Computed values

We ran HSE06 on TaInS2 (P-6m2) (r2SCAN structure) and found that its ρλ along the a axis at constant λ is 17.4 ×10⁻¹⁶ Ω m², its (ρ₀λ)_c, constant mean free path is 38.9 ×10⁻¹⁶ Ω m² and its resistivity × mean free path (constant MFP, based on direction-averaged conductivity) is 21.3 ×10⁻¹⁶ Ω m².

We ran ωB97M-V//ωB97X-D3(BJ) on the gas-phase reaction Pt(CO)2(PF3)⁻ → Pt(CO)(PF3)⁻ + CO (remark: not checked against measurements) and found that its dissociation energy (T = 0 K) is 1.52 eV.

When an O atom (bonded to 2 Ga and 1 Zn; 3.52 Å from the defect) at an O vacancy (charge 0; the missing O was bonded to 1 Ga and 2 Zn; nearest metals Zn at 1.4 Å, Ga at 1.5 Å, Zn at 2.2 Å, Ga at 3.2 Å and Ga at 3.5 Å) in amorphous Ga-Zn-O with Ga:Zn = 1:2 is calculated with r2SCAN (remark: such values missed their lab check; a learned potential made the glass), the ¹⁷O C_Q is 5.51 MHz and the quadrupole asymmetry parameter η is 0.29.

We ran transition-state theory on rev-vdW-DF2//r2SCAN+rVV10 on the reaction O-H* + Hf(MeCp)2Me(OMe) → O-Hf(MeCp)2Me* + MeOH (Hf(MeCp)2Me(OMe) = methoxo(methyl)bis(methylcyclopentadienyl)hafnium) at a full inhibitor layer of butylphosphonic acid (bound by BuPO3H2 + OH* → PC4H10O3* + H2O; 3.3 per nm²) on a-HfO2 (6.7 OH/nm²) (1.19 nm² cell, gas at 10 Pa) (remark: not checked against measurements; a spectator ligand has slipped on or left its metal; no saddle was found; one patch of a glass that a learned potential made; the products lie above the transition state; with estimated vibrations) and found that its log10(r_net / s⁻¹) per site at 150 °C, competing reactions neglected is -33.8, its log10(r_net / s⁻¹) per site at 250 °C, competing reactions neglected is -27.7 and its log10(r_net / s⁻¹) per site at 350 °C, competing reactions neglected is -23.5.

When a Zn atom (neighbours O at 1.89, 1.94 and 1.99 Å; H at 1.68 Å; nearest metal Ga at 3.16 Å; 1.68 Å from the defect) at an O vacancy holding one H (charge 0; as H on metal; the missing O was bonded to 2 Ga and 1 Zn; nearest metals Ga at 1.6 Å, Ga at 1.9 Å, Zn at 2.2 Å, Ga at 3.2 Å and Ga at 3.3 Å) in amorphous In-Ga-Zn-O (In:Ga:Zn = 1:3:2) is calculated with r2SCAN (remark: a learned potential made the glass; this form is never the stable one in HSE06), the atomic s spin population ρs in the PAW sphere is 0.017 electrons, the α minus β p-electron population in the atom's PAW sphere is 0.027 electrons and the d-orbital spin population in the atom's PAW sphere is 0.014 electrons.

When an As_Al center in AlN (aluminum nitride) (charge +1, spin 1/2, about Cs symmetry, nucleus: Al with 4 N at 1.87 to 1.91 Å, 1.91 Å from the atom with the most spin) is calculated with r2SCAN on HSE06 geometries (remark: this charge is never the stable one), the ²⁷Al nuclear quadrupole coupling constant (NQCC) is 4.28 MHz and the N↑ − N↓ in the atom's Voronoi cell is 0.003 electrons.

When the reaction SiHCl(g) + H* → SiH2Cl* (insertion in a surface bond) at a surface C atom at a step's edge on H-passivated 4H-SiC(0001) surface with bilayer steps (2.62 nm² cell) is calculated with RPBE//r2SCAN+rVV10 (remark: not checked against measurements), the E_ads of the unreacted molecule (negative = bound) is -0.17 eV and the reaction energy relative to the separated reactants is -1.00 eV.

When the Ar–Ba pair (neutral atoms, isolated) (lowest electronic state found, the interaction energy over the bare nuclei's repulsion) is calculated with scalar-relativistic r2SCAN (remark: not checked against measurements), the screening function Φ(R = 1.2 Å) is 0.00759, the screening function Φ(R = 1.3 Å) is 0.00583, the screening function Φ(R = 1.4 Å) is 0.00452, the screening function Φ(R = 1.5 Å) is 0.00350, the screening function Φ(R = 1.6 Å) is 0.00269 and the screening function Φ(R = 1.8 Å) is 0.00158.

We ran r2SCAN+rVV10//rev-vdW-DF2 on the reaction CH3NH2* → CH2NH2* + H* on Co/Si-terminated CoSi2(110) (remark: the same calculation in rev-vdW-DF2 missed its lab check) and found that its activation energy from the adsorbed reactant is 1.08 eV and its transition-state energy referenced to the vapor-phase reactant is -0.25 eV.

When Mo(CH3)Cl4* + H* -> MoCl4* + CH4* on Mo (321) is calculated with RPBE//rev-vdW-DF2 (remark: the barrier may be far too high, as the path may not begin at the reactant's lowest pose), the ETS − EIS, with the reactants adsorbed separately as the initial state is 1.50 eV.

When H2O adsorbed on a full inhibitor layer of acetic acid (bound by AcOH + OH* → C2H3O2* + H2O; 3.4 per nm²) on amorphous SiO2 with 4.1 OH per nm² (1.45 nm² cell) is calculated with r2SCAN+rVV10 (remark: one patch of a glass that a learned potential made; the slab has a lower form), the nearest-neighbour distance from the molecule's O to surface H is 1.66 Å, the nearest-neighbour distance from the molecule's H to surface O is 2.01 Å and the q_Bader of the adsorbed molecule is 0.02 e.

When the reaction N-H* + Ir(acac)3 → N-Ir(acac)2* + Hacac (first ligand exchange) on NH2/NH-terminated β-Si3N4(0001) (6.0 NH2 nm⁻², 6.0 NH nm⁻²) (1.50 nm² cell) is calculated with HSE06-D3(BJ)//r2SCAN+rVV10 (remark: not checked against measurements), the desorption energy of the volatile product is 0.84 eV.